Simulation summary

At the SevenNet-0 (machine-learned potential) level, PbCdCu₂STe₃ (space group No. 8) shows a volume of 30.1 Å³/atom.

According to MS2, Ga₄InIrY (space group No. 123) has an average DOS within approximately ±0.2 eV of the Fermi level of 0.280 states/eV per atom.

According to r²SCAN, Pt₂W (space group No. 63) has a calculated density of 20.89 g/cc, an average nearest-neighbor distance of 2.734 Å, a lattice parameter along the a axis of 8.318 Å, a unit cell dimension b of 4.834 Å, a unit cell dimension c of 4.539 Å and an average nearest-neighbor distance at the 12-coordinate Pt site of 2.783 Å.

At the GGA-PBEsol level, CaMg5Se6 (space group C2/m) (-0.5% biaxial strain in the (100) plane) shows a volume of 20.9 Å³/atom.

According to r²SCAN, Ga2Al3PBi4 (space group R3m) has an average DOS within approximately ±0.2 eV of the Fermi level of 0.035 states/eV per atom.

According to r²SCAN, LaAcCs₂TeS₃ (space group No. 6) (with the lattice vectors of Cs₂AcLaSeS₃) (remark: without LO-TO splitting) has a highest optical phonon frequency at Γ of 238 1/cm.

According to GGA-PBEsol, CuPtSb₂ (space group No. 164) has an elastic constant C13 of 73.13 GPa, an elastic constant C33 of 195.6 GPa, an elastic constant C44 of 34.50 GPa, a Poisson's ratio ν_H in the Hill approximation of 0.359, a longitudinal wave velocity of the polycrystalline aggregate of 3.833 km/s and a transverse acoustic velocity v_T in polycrystalline form of 1.795 km/s.

According to HSE06+D3(BJ), Zr₂SSeTe₂ (space group No. 156) (uniaxial strain ∥ [112̄0]: +0.8%) has a theoretical energy band gap of 0.00 eV.